Task: estimate the MVS result for a Cd_Cu center (site 1 of 2) in famatinite-type Cu3AsSe4 (Cd doping level: 6.67%) (remark: doubtful: the average over energy may be far from the value at the Fermi level itself, and can even change the other way).
Answer: electronic density of states near the Fermi level (within about 0.4 eV) 0.274 states/eV per atom

Q: What does LDA give for a Ge_Si center (next to 8 Mo and 2 Si) in D8m pentamolybdenum trisilicide (1 in every 18 substituted)?
A: The electronic density of states near the Fermi level (within about 0.4 eV) is 0.651 states/eV per atom.

Task: estimate the rVV10 result for vanadium replacing tantalum in 1T-tantalum disulfide (1 in every 9 substituted).
Answer: electronic density of states near the Fermi level (within about 0.4 eV) 0.439 states/eV per atom, spin polarization around the Fermi energy -1.21 %, total spin moment per cell 1.56 Bohr magnetons and maximum site-projected spin moment 1.440 Bohr magnetons

Task: estimate the vdW-DF-C09 result for Sn2Co2CuAg3 (R-3m).
Answer: electronic density of states near the Fermi level (within about 0.4 eV) 0.623 states/eV per atom

Task: estimate the PBEsol result for a V_Mg[0] center (site 1 of 3) in Ta3Mg5N8 (R-3m) (32-atom supercell).
Answer: electronic density of states near the Fermi level (within about 0.4 eV) 0.055 states/eV per atom

Q: What does r2SCAN give for Bi2SnIn2 (C2/m) (remark: doubtful)?
A: The electronic density of states near the Fermi level (within about 0.4 eV) is 0.445 states/eV per atom.

Task: estimate the PBEsol result for FePt6Cu (P4/mmm).
Answer: electronic density of states near the Fermi level (within about 0.4 eV) 0.884 states/eV per atom, spin polarization around the Fermi energy -9.96 % and maximum site-projected spin moment 3.218 Bohr magnetons

Q: What does PBEsol give for a neutral V-on-Pt antisite (site 5 of 5) in VMoPt14 (P4/mmm) (32-atom cell)?
A: The electronic density of states near the Fermi level (within about 0.4 eV) is 0.971 states/eV per atom, the spin polarization around the Fermi energy is 6.69 %, the total spin moment per cell is 0.878 Bohr magnetons and the maximum site-projected spin moment is 0.513 Bohr magnetons.

Q: What does r2SCAN give for Ta4CrMn (Amm2)?
A: The electronic density of states near the Fermi level (within about 0.4 eV) is 0.868 states/eV per atom and the ΔH_mix relative to Cr5Mn (Cmmm) and Ta5Mn (Cmmm) is -20.77 meV atom⁻¹.

Q: What does r2SCAN give for a Ge_Au center in purple plague (AuAl2) (1 in every 8 substituted)?
A: The electronic density of states near the Fermi level (within about 0.4 eV) is 0.227 states/eV per atom.

Q: What does vdW-DF-cx give for NiRhTi2Sb2 (R3m)?
A: The electronic density of states near the Fermi level (within about 0.4 eV) is 0.970 states/eV per atom.

Task: estimate the HSE06 result for SnTi4SiN2 (P-6m2).
Answer: electronic density of states near the Fermi level (within about 0.4 eV) 0.437 states/eV per atom

Task: estimate the HSEsol result for a neutral C vacancy in Ti3C2As (P63/mmc) (48-atom cell).
Answer: electronic density of states near the Fermi level (within about 0.4 eV) 0.354 states/eV per atom

Task: estimate the r2SCAN+SOC result for GaIr2Sr2Si (P4mm).
Answer: electronic density of states near the Fermi level (within about 0.4 eV) 0.459 states/eV per atom

Task: estimate the r2SCAN result for Mg substituting for Zn in SrCa2Zn2 (P4/mbm) (1 in 12).
Answer: electronic density of states near the Fermi level (within about 0.4 eV) 0.736 states/eV per atom

Task: estimate the OFR2 result for Bi3In4Sb (I4mm).
Answer: electronic density of states near the Fermi level (within about 0.4 eV) 0.334 states/eV per atom and ΔH_mix relative to InBi (P4/nmm) and InSb (P4/nmm) 1.264 meV atom⁻¹